First-principles data

Lu3Ru2Cd in P4/mmm was studied in r2SCAN+rVV10, where its calculated band gap equals 0.00 eV. Within r2SCAN0, Sr2Zr7O16 in R-3 is found to have a calculated band gap of 6.88 eV. Experiment gives CsGdZnTe3 (Cmcm) a band gap of 2.12 eV (orthorhombic, approximate). Within HSE, CsGdZnTe3 in Cmcm is found to have a calculated band gap of 2.04 eV. MgZnSe2 in Pmn21 was studied in DD-RSH-CAM with spin-orbit coupling, where its calculated band gap equals 3.59 eV. Ag4Ga3Al(SO4)8 in C2/m was studied in r2SCANh, where its calculated band gap equals 4.76 eV. CaIn2As2 in P63/mmc was studied in HSE, where its calculated band gap equals 0.45 eV. InAlO3 in P63/mmc was studied in DD-RSH-CAM with spin-orbit coupling, where its calculated band gap equals 5.54 eV. Experimentally, La2NiO4 (K2NiF4 type) has a band gap of 4.0 eV (stoichiometric, insulating). Within HSE, La2NiO4 in P42/ncm is found to have a calculated band gap of 3.59 eV.